Compound; Space group; Case; Functional; Cleavage energy E_cl [J m-2]
Hf2S3Se; Pm; sheet, 4 layers; r²SCAN+D3(BJ); 0.3